| Crystal | System | Method | Remark | Result |
|---|---|---|---|---|
| wurtzite-type Zn0.67Mg0.33O containing Si at 4.17% of cation sites and charge-balancing cation vacancies at 4.17% of cation sites | cell and ions relaxed to zero stress, one Zn28Mg16Si2O48 SQS cell, single ferroelectric domain | r²SCAN | not checked against measurements | elastic constant C11 185 GPa; elastic constant C12 104 GPa; elastic constant C13 88 GPa; elastic constant C33 163 GPa; elastic constant C44 42 GPa |
| cation-codoped polar orthorhombic HfO2 containing Ca (3.12% of cation sites) and Mo (3.12% of cation sites) | at zero stress, single quasirandom Hf30CaMoO64 supercell without domain walls, tensor axes: 1 long axis, 3 along P (P = 0 in fluorite) | r²SCAN | not checked against measurements | elastic constant C11 331 GPa; elastic constant C22 393 GPa; elastic constant C33 388 GPa; elastic constant C23 125 GPa; elastic constant C13 93 GPa; elastic constant C12 124 GPa |
| wurtzite GaN co-doped with Li (8.33% of cation sites) and Ti (16.7% of cation sites) | cell and ions relaxed to zero stress, one Ga36Ti8Li4N48 SQS cell, single ferroelectric domain | LDA | not checked against measurements | elastic constant C11 300 GPa; elastic constant C12 131 GPa; elastic constant C13 107 GPa; elastic constant C33 298 GPa; elastic constant C44 78 GPa |
| wurtzite AlN with 8.33% Fe on the cation sublattice | cell and ions relaxed to zero stress, one Al44Fe4N48 SQS cell, single ferroelectric domain | r²SCAN | not checked against measurements | elastic constant C11 390 GPa; elastic constant C12 139 GPa; elastic constant C13 110 GPa; elastic constant C33 369 GPa; elastic constant C44 116 GPa |
| polar Pca2₁ phase of ZrO2 with 18.8 cat.% Ho and compensating vacancies on 4.69% of O sites | at zero stress, single quasirandom Zr26Ho6O61 supercell without domain walls, tensor axes: 1 long axis, 3 along P (P = 0 in fluorite) | GGA-PBEsol | not checked against measurements; the polar phase is strongly distorted; a more distorted form of the stress-free polar phase is lower | elastic constant C11 298 GPa; elastic constant C22 365 GPa; elastic constant C33 368 GPa; elastic constant C23 128 GPa; elastic constant C13 102 GPa; elastic constant C12 122 GPa |
| wurtzite AlN co-doped with Sr (25% of cation sites) and Ge (25% of cation sites) | cell and ions relaxed to zero stress, one Al24Sr12Ge12N48 SQS cell, single ferroelectric domain | r2SCAN+rVV10 | not checked against measurements | elastic constant C11 234 GPa; elastic constant C12 115 GPa; elastic constant C13 87 GPa; elastic constant C33 251 GPa; elastic constant C44 70 GPa |
| polar o-Hf0.25Zr0.75O2 with 6.25% of the cations replaced by Ti | at zero stress, single quasirandom Zr23Hf7Ti2O64 supercell without domain walls, tensor axes: 1 long axis, 3 along P (P = 0 in fluorite) | LDA | not checked against measurements | elastic constant C11 390 GPa; elastic constant C22 394 GPa; elastic constant C33 376 GPa; elastic constant C23 130 GPa; elastic constant C13 119 GPa; elastic constant C12 156 GPa |
| polar orthorhombic (Pca21) Hf0.5Zr0.5O2 with Ba on 6.25% of the cation sites and Nb on 12.5% of the cation sites | stress-free, one quasi-random Hf13Zr13Nb4Ba2O64 cell, single domain, axis 1 the long one and 3 along the polarization as counted from fluorite | HSE | not checked against measurements | elastic constant C11 222 GPa; elastic constant C22 328 GPa; elastic constant C33 303 GPa; elastic constant C23 94 GPa; elastic constant C13 42 GPa; elastic constant C12 76 GPa |
| wurtzite GaN with Zn on 25% of the cation sites and Ge on 25% of the cation sites | stress-free, one quasi-random Ga24Zn12Ge12N48 cell, single domain | r2SCAN+rVV10 | not checked against measurements | elastic constant C11 333 GPa; elastic constant C12 129 GPa; elastic constant C13 97 GPa; elastic constant C33 377 GPa; elastic constant C44 88 GPa |
| polar Pca2₁ phase of HfO2 with 6.25 cat.% Tm and compensating vacancies on 1.56% of O sites | at zero stress, single quasirandom Hf30Tm2O63 supercell without domain walls, tensor axes: 1 long axis, 3 along P (P = 0 in fluorite) | r2SCAN+rVV10 | not checked against measurements | elastic constant C11 392 GPa; elastic constant C22 400 GPa; elastic constant C33 395 GPa; elastic constant C23 131 GPa; elastic constant C13 120 GPa; elastic constant C12 155 GPa |
| polar orthorhombic (Pca21) Hf0.5Zr0.5O2 with Gd on 12.5% of the cation sites, Si on 6.25% of the cation sites and compensating vacancies on 3.12% of the O sites | stress-free, one quasi-random Hf13Zr13Gd4Si2O62 cell, single domain, axis 1 the long one and 3 along the polarization as counted from fluorite | GGA-PBEsol | not checked against measurements; a more distorted form of the stress-free polar phase is lower | elastic constant C11 302 GPa; elastic constant C22 344 GPa; elastic constant C33 331 GPa; elastic constant C23 115 GPa; elastic constant C13 100 GPa; elastic constant C12 120 GPa |